Compound & Space group & Theory & Remark & Result \\
\hline
MoYLa$_{2}$O$_{6}$ & P1 & HSE06 hybrid DFT & not the ground state; doubtful & reciprocal of the direction-averaged inverse hole effective mass 3.744 m_e \\
Ca$_{3}$BAsO$_{3}$ & P6$_{3}$/mmc & DFT (PBEsol) & - & mean atomic volume 16.6 Å³ per atom \\
BaB$_{2}$ZrO$_{6}$ & R$\bar{3}$ & DSH & - & calculated direct band gap 8.079 eV \\
AlY$_{2}$Si$_{3}$ & Imm2 & optB88-vdW & - & mean atomic volume 19.9 Å³ per atom \\